Calculated properties

Crystal & Case & Functional & Remark & Result \\
\hline
IrF(ads) → Ir(ads) + F(ads) on O-covered Ir(211) (11.0 O atoms/nm²) & in-plane cell area 1.09 nm² & rev-vdW-DF2 & this method missed its lab check on clean surfaces' barriers; the layer rearranges into a higher form than its reference, and a lower one may exist; an adsorbed state may be short-lived; the barrier may be too high, as the path starts above the reactants' lowest state; the search may have missed a lower arrangement of the layer & reverse activation barrier from the separately adsorbed products 0.35 eV \\
surface reaction NH3(ads) + F(ads) → NH2(ads) + HF(ads) on Mo(321) bearing 7.2 preadsorbed F per nm² & in-plane cell area 1.11 nm² & RPBE//rev-vdW-DF2 & an adsorbed state may be short-lived & reverse activation barrier from the separately adsorbed products 0.43 eV \\
the reaction Si2H6* → SiH3SiH2* + H* on Rh(111) precovered with 1.9 acac per nm² & 1.57 nm² cell, acac: acetylacetonate & r²SCAN+rVV10//rev-vdW-DF2 & the same calculation in rev-vdW-DF2 missed its lab check on clean surfaces' barriers; a bond is so stretched that an adsorbate may be little more than its pieces; an adsorbed state may be short-lived; the saddle is mainly another motion than the bond's breaking; the slab's lower magnetic state isn't used & reverse activation barrier from the separately adsorbed products 5.17 eV \\
HCOOH(ads) → CHOH(ads) + O(ads) on Ru(0001) at a CO precoverage of 5.9 nm⁻² & in-plane cell area 1.02 nm² & optB88-vdW//rev-vdW-DF2 & the same calculation in rev-vdW-DF2 missed its lab check on clean surfaces' barriers; an adsorbed state may be short-lived & reverse activation barrier from the separately adsorbed products 1.35 eV \\
reaction Al(CH3)3* → Al(CH3)2* + CH3* on Al-terminated θ-CuAl2(001) precovered with 15.7 Al per nm² & in-plane cell area 1.46 nm² & rev-vdW-DF2 & this method missed its lab check on clean surfaces' barriers; the surface itself rearranges & reverse activation barrier from the separately adsorbed products 0.35 eV; apparent activation energy relative to the gas-phase reactant -0.90 eV; change in transition-state energy from the clean surface, with both energies relative to the gas -0.08 eV \\